interstitial H near the interface of Al2O3 on Ge(001), 2.2 Å into the Ge from interface 2, the lower (001) face of Ge against Al2O3, bonded to 1 O at charge +1, bonded to 1 Ge at charge -1 by HISS (remark: one site in one model; shallow levels aren't counted; its depth differs with its charge) → Fermi-level-independent charge state within the band gap of Ge 1 e
elementary step AlH(CH$_{3}$)$_{2}$* → Al(CH$_{3}$)$_{2}$* + H* on the EtCp-precovered (2.5 per nm²) Al-terminated RuAl(100) surface, 1.61 nm² surface supercell by harmonic transition-state theory on r²SCAN+rVV10//rev-vdW-DF2 (remark: the same calculation in rev-vdW-DF2 missed its lab check on clean surfaces' barriers; the layer rearranges into a higher form than its reference, and a lower one may exist; the search may have missed a lower arrangement of the layer) → log10(k$_{f}$/s⁻¹) at 200 °C -3.5, log10(k$_{f}$/s⁻¹) at 300 °C -0.6, log10(k$_{f}$/s⁻¹) at 400 °C 1.5, log10 of the reactive sticking probability at 300 °C, assuming no blocking by the layer -7.1
splitting of SiH$_{3}$SiH$_{2}$* into SiH$_{3}$* and SiH$_{2}$* on the Mo$_{5}$Si$_{3}$(110) surface with silicon as the outermost layer by RPBE//rev-vdW-DF2 (remark: not checked against measurements) → energy of reaction with all species adsorbed separately -0.70 eV
GaN, tin-oxygen pair (SnGa–ON), global-minimum configuration found for each charge state by HSE06 hybrid DFT (remark: the pair may not be bound; not checked against measurements) → lowest principal value of the defect elastic dipole, q = +2, Fermi energy at the valence-band maximum (expansion positive) 6.5 eV, intermediate principal value of the elastic dipole tensor (positive = expansive) for charge state +2, Fermi level at the VBM 12.0 eV, elastic dipole tensor, max. principal value (q = +2, E$_{F}$ at VBM, > 0 for expansion) 12.6 eV
unmodified tantalum (110), ordered monolayer of the carboxylic acid C8H8O2 (R-COOH → RCOO* + ½ H2, R = benzyl), areal density 4.35 nm⁻², 2-molecule supercell by rev-vdW-DF2 (remark: a carboxylate has bent over, and binds through its carbon too) → mean number of adsorbate–substrate bonds 8 per molecule, mean molecule–substrate oxygen–tantalum bond distance 2.21 Å, mean molecule–substrate carbon–tantalum bond distance 2.49 Å
XeF$_{2}$ on hydroxylated w-ZnO(0001) with 5.6 bridge-bonded OH per nm², associative (non-dissociative) adsorption at 0.92 nm⁻² by RPBE-D3//r²SCAN+rVV10 (remark: not checked against measurements; the slab has an unscreened polarization field; at best metastable, as a reacted form is lower in r2SCAN+rVV10) → adsorption energy, negative when adsorption is favourable -0.42 eV
one sulfur atom on suspended defect-free monolayer 1H-MoS$_{2}$, atom at the site where it lands by HSE06-D3(BJ) on r²SCAN+rVV10 geometries → calculated zone-center energy gap in a periodic sheet of 81 atoms 2.12 eV
Sb_Zn-doped MgZnO$_{2}$ (Pmc21) at 6.25% site fraction, 1.3×10²¹ Sb/cm³, ordered-alloy crystal, periodically repeated neutral dopant, fixed undoped r2SCAN cell, mirror-only (m) site, no spin–orbit coupling by HSE06 on r²SCAN geometries (remark: not checked against measurements) → calculated energy gap of the pure host crystal 3.844 eV
amorphous InGaZnO4 of low density (5.53 g/cm³), O vacancy holding one H (charge 0; as H on metal; the missing O was bonded to 2 In and 1 Ga; nearest metals In at 1.7 Å, In at 2.1 Å, Ga at 2.9 Å, Zn at 3.0 Å and Ga at 3.1 Å) by HSE06 on r²SCAN geometries (remark: not checked against measurements; a learned potential made the glass; it may ionize in a larger cell; this form is never the stable one in HSE06) → In, Ga and H hyperfine-induced ESR width (SD of the full spectrum about its centre) 481.0 mT, square root of the second central moment of the full EPR spectrum due to In, Ga and H hyperfine interactions without the nucleus contributing most 10.1 mT, spin-density participation ratio normalised to a cell of about 170 atoms 0.032
clean NiSi(010) (Pnma setting, b the shortest axis), surface Ni atom (bonded to 4 Si, and to C of the adsorbate; 0.2 Å above the adsorbate-free surface's top heavy atom) beside intact adsorbed Cr(CO)6, θ = 0.89 nm⁻² by RPBE ΔSCF on r²SCAN+rVV10 geometries (remark: its lab check passed, but had no case like this; the thin slab distorts; the surface is metastable, as it has a lower form; at best metastable, as a reacted form is lower) → ΔE$_{B}$(Ni 2p3/2) relative to the substrate line -0.71 eV
Si–Ge bond cleavage in SiH(GeH$_{3}$)(OH)-GeH$_{3}$ (a cluster model of SiGe) by aqueous F⁻ in the presence of NH$_{4}$⁺, 3 extra explicit H2O, [preassociated etchant] = 1 M, associative mechanism by LC-ωPBE-D3(BJ)/SMD//B3LYP-D4 (remark: this method missed its lab check; the change with temperature is unreliable; ωB97M-V's barriers for Ge and SiGe are far above those from measured etch rates) → log10(k$_{Eyring}$/s⁻¹) per bond at 80 °C with 1 mol/L pre-associated etchant 1.5
the gas-phase dissociative electron attachment e⁻ + Ru(CO)3(NH3) → Ru(CO)3⁻ + NH3 by CCSD(T)//ωB97X-D3(BJ) (remark: not checked against measurements; some of this molecule's thresholds have a large triples correction) → thermodynamic threshold (T = 0 K) -0.29 eV
F_O defect in a-In-Ga-O (In/Ga = 3/1), Fermi level at the conduction band edge, reference states ½F$_{2}$ and ½O$_{2}$, oxygen site with original nearest neighbors Ga (1.91 Å) and In (2.20, 2.21, 2.33 Å) by DD-PBE0 (remark: a learned potential made the glass; not checked against measurements; one site in one model; includes a lasting rearrangement of the glass) → formation energy in charge state +1 -0.58 eV
interstitial O in a non-crystalline In-Ga-Zn mixed oxide (In:Ga:Zn = 3:1:1 by moles of metal), site hosting a peroxo group at defect charge 0, one O having Zn and In neighbors at 1.99 and 2.18 Å respectively, its partner three In at 2.15, 2.24 and 2.64 Å by DD-PBE0 (remark: a learned potential made the glass; not checked against measurements, and a related check on crystals missed; a single hole may be bound too weakly; one site in one model) → (0/-1) CTL below the CBM 0.28 eV, (0/-1) CTL above the VBM 2.69 eV
2×1-reconstructed Si(100) slab with both atoms of every dimer singly Cl-terminated, O atom (in C4H11O3P; bonded to P, and to Si of the surface) of reacted BuPO3H2 (bonded to the surface, from which Cl came loose), θ = 0.42 nm⁻² by r²SCAN+rVV10 (remark: other products may be lower) → interatomic distance between bonded O and P atoms 1.55 Å, length of the O-Si bond to the substrate 1.70 Å, z − z(top heavy atom of the adsorbate-free surface) -0.2 Å
interstitial Cl in a non-crystalline In-Ga-Zn mixed oxide (In:Ga:Zn = 1:3:6 by moles of metal), avg. over sites by DD-PBE0 + transition-state theory with r²SCAN prefactors (remark: a learned potential made the glass; not checked against measurements; a lower hop is often missed; one hop doesn't show how mobile it is) → log₁₀(k/s⁻¹) for the lowest-barrier Cl hop to another site, q = -1, 100 °C -5.6, log₁₀(k/s⁻¹) for the lowest-barrier Cl hop to another site, q = -1, 250 °C -0.3, log₁₀(k/s⁻¹) for the lowest-barrier Cl hop to another site, q = -1, 400 °C 2.7
(111) facet of CaF$_{2}$, reaction Ca* + 2 F* + 2 HI(g) → Ca vacancy + CaI2(g) + 2 HF(g) at a top Ca atom (originally bonded to 7 F), surface unit cell of 1.52 nm² by ωB97M-V//r²SCAN+rVV10 (remark: r2SCAN+rVV10 missed its lab check on which materials etch) → overall reaction energy, normalised to the number of atoms removed 5.97 eV
amorphous In-Ga-Zn-O (In:Ga:Zn = 1:2:1), O atom (bonded to 2 Ga and 2 Zn; 2.80 Å from the defect) at interstitial H (charge -1; as H on metal; nearest metals Ga at 1.6 Å, Ga at 2.7 Å, Ga at 2.9 Å, Zn at 3.2 Å and Zn at 3.4 Å) by r2SCAN meta-GGA (remark: not checked against measurements; a learned potential made the glass; usually not the lowest form at this charge; without the cell's charged background, about 0.2 eV higher per unit of positive charge; with the core hole its sign may differ) → initial-state O 1s core-level binding energy shift relative to the O average in the defect-free film 0.14 eV, initial-state O 1s core-level binding energy shift relative to the same atom in the defect-free structure -0.42 eV
vapor-phase SiHCl insertion into a bond of SnCl$_{4}$ producing Sn(SiHCl$_{2}$)Cl$_{3}$ by CCSD(T)//ωB97X-D3(BJ) → ΔH of reaction at 298 K -229.3 kJ/mol
OH⁻-mediated In–As bond scission in the InAs model cluster In(OH)$_{2}$(H$_{2}$O)-AsH$_{2}$ in water, 1 further explicit water, etchant at 1 mol/L, an alternative to the lowest path found, hydrolysis by LC-ωPBE-D3(BJ)/SMD//B3LYP-D4 (remark: this method missed its lab check; the metal has fewer neighbors than in many solids, so may react far more easily than its film; the metal may hold too few waters; with so few waters the barrier may be far off; ωB97M-V's barriers on metals are below measured ones) → overall free-energy barrier ΔG‡ (25 °C, largest climb from the reactants or any earlier minimum) 105.4 kJ/mol
CHCCHC(a) → CCHCC(a) + H(a) on the Ir(100) facet by rev-vdW-DF2 → d$_{TS}$(C-H), breaking bond 1.51 Å, imaginary frequency of the transition state (magnitude, rigid slab) 881 cm^-1, net atomic Bader charges summed over the adsorbate in the transition state -0.69 e, ZPVE correction to the forward barrier height -0.14 eV
α-cristobalite SiO$_{2}$(101) with a single-silanol density of 4.9 nm⁻², reaction O-SiH2(NHtBu)* + NH2 → O-SiH(NHtBu)* + NH3 (hydrogen abstraction by a radical; following O-H* + SiH2(NHtBu)2 → O-SiH2(NHtBu)* + tBuNH2; the grafted Si is bonded to one O of the surface), 1.63 nm² surface cell by HSE06-D3(BJ)//r²SCAN+rVV10 with a CCSD(T) cluster correction (remark: not checked against measurements) → energy of reaction ΔE$_{r}$ (reactants and products both separated) -0.69 eV, relative energy of the adsorbed product state before desorption (separated reactants = 0) -1.30 eV, volatile by-product desorption energy 0.60 eV
diamond (C), nitrogen-arsenic pair (NC–AsC), charge +1, spin 1/2, about Cs symmetry, nucleus: C with 4 C at 1.49 to 1.55 Å, 1.49 Å from the atom with the most spin by r²SCAN on HSE06 geometries → net unpaired spin inside the atomic Voronoi polyhedron -0.010 electrons
gaseous TaO2, name: tantalum dioxide by PBE0-D3(BJ)//ωB97X-D3(BJ) (remark: lacks much of the ion's spin-orbit lowering) → electron affinity E(optimized neutral) − E(optimized anion) 2.06 eV